Calculated properties

a-InGaZnO4 (6.9 OH/nm²), surface Zn atom (bonded to 4 O; 1.1 Å below the adsorbate-free surface's top heavy atom) beside intact adsorbed WF6, coverage 0.86 per nm²
functional: PBEsol ΔSCF on r²SCAN+rVV10 geometries
remark: its lab check passed, but had no case like this; one small patch, and a learned potential made the glass; the surface is metastable, as it has a lower form; a bond of the surface opens
ΔBE(Zn 2p3/2) vs. the substrate peak: 1.01 eV